Simulation summary

- the aqueous equilibrium [As(OH)3] + C2H4O2 ⇌ [As(C2H3O2)(OH)2] + H2O, ligand, in any protonation state: acetate: DLPNO-CCSD(T)/CBS//B3LYP-D4 plus ωB97M-V/SMD solvation with no outer waters (remark: not checked against measurements, and ωB97M-V/SMD's mean absolute error on binding constants is 8.1 log units) log10 of the equilibrium constant at 25 °C -2.8
- ligand exchange between [MoO4]²⁻ and C4H6O5 in water (yielding [MoO2(C4H3O5)(OH)]²⁻ + H2O), ligand, in any protonation state: L-malate: ωB97M-V/SMD//B3LYP-D4 with 12 explicit outer waters plus a DLPNO-CCSD(T) correction found without them (remark: not checked against measurements, and ωB97M-V/SMD's mean absolute error on binding constants is 1.8 log units) log10 of the equilibrium constant at 25 °C 7.4
- reaction [Zr(OH)4(H2O)2] + C2H5NO2 ⇌ [Zr(C2H4NO2)(OH)3(H2O)] + 2 H2O in aqueous solution, ligand, in any protonation state: acetohydroxamate: r2SCAN-D4/SMD//B3LYP-D4 with 12 explicit outer waters (remark: not checked against measurements, and ωB97M-V/SMD's mean absolute error on binding constants is 1.8 log units) log10 of the equilibrium constant at 25 °C 7.8
- [MoO4]2- + C6H5NO2 = [MoO3(C6H4NO2)(OH)]2- (aqueous), ligand, in any protonation state: picolinate: ωB97M-V/SMD//B3LYP-D4 with 12 explicit outer waters plus a DLPNO-CCSD(T) correction found without them (remark: not checked against measurements, and ωB97M-V/SMD's mean absolute error on binding constants is 1.8 log units) log10 of the equilibrium constant at 25 °C 2.5
- ligand exchange between [MoO3F2(H2O)]²⁻ and HF in water (yielding [MoO2F3(OH)]²⁻ + H2O): ωB97M-V/SMD//B3LYP-D4 with no outer waters (remark: not checked against measurements, and ωB97M-V/SMD's mean absolute error on binding constants is 8.1 log units) log10 of the equilibrium constant at 25 °C 7.7, standard Gibbs energy of reaction at 25 °C -43.9 kJ/mol
- the aqueous equilibrium [TeO(OH)5]⁻ + C2H2O4 ⇌ [TeO(C2O4)(OH)3]⁻ + 2 H2O, ligand, in any protonation state: oxalate: PBE0-D3(BJ)/SMD//B3LYP-D4 with 12 explicit outer waters (remark: not checked against measurements, and ωB97M-V/SMD's mean absolute error on binding constants is 1.8 log units) log10 of the equilibrium constant at 25 °C 3.7
- reaction [WO2(OH)2(H2O)2] + C2H5NO2 ⇌ [WO2(C2H4NO2)(OH)(H2O)] + 2 H2O in aqueous solution, ligand, in any protonation state: glycinate: PBE0-D3(BJ)/SMD//B3LYP-D4 with 12 explicit outer waters (remark: not checked against measurements, and ωB97M-V/SMD's mean absolute error on binding constants is 1.8 log units) log10 of the equilibrium constant at 25 °C 2.1
- aqueous equilibrium [WO3(OH)]⁻ + C2H2O4 ⇌ [WO2(C2O4)(OH)(H2O)]⁻, ligand, in any protonation state: oxalate: ωB97M-V/SMD//B3LYP-D4 with 12 explicit outer waters (remark: not checked against measurements, and ωB97M-V/SMD's mean absolute error on binding constants is 1.8 log units; a structure keeps a stray imaginary mode) log10 of the equilibrium constant at 25 °C 11.6, standard Gibbs energy of reaction at 25 °C -66.1 kJ/mol